DFT results

compound, symmetry, system, theory, remark, surface energy [J/m²]
Fe2PtNi intermetallic, Pmmm, "(110)-oriented surface, 4.3 Å thick film", WC, doubtful: it includes the strain energy of another functional's geometry, 2.4
Si2CGe, Cm, "(010)-oriented surface, 6.9 Å thick film", PET-OMat-S (machine-learned potential), -, 0.8
tetragonal LaC2, I4/mmm, "(001)-oriented surface, 9.8 Å thick film", DFT-PBEsol, -, 0.9
RuSeTe, Pmn21, "(100)-oriented surface, 3.9 Å thick film", DFT-PBE, -, 0.8